Computed values

fcc cobalt by revPBE → magnetic moment 1.65 μB per atom; vs measured: saturation moment per atom = 1.74 μB (fcc, saturation magnetization)
SiC [P3m1], -1.5% biaxial strain in the (10-10) plane by GFN1-xTB (tight binding) → electron effective mass 0.60 electron masses; vs measured: unstrained SiC (alpha, wurtzite, P63mc): electron mass = 0.6 m_e (300 K)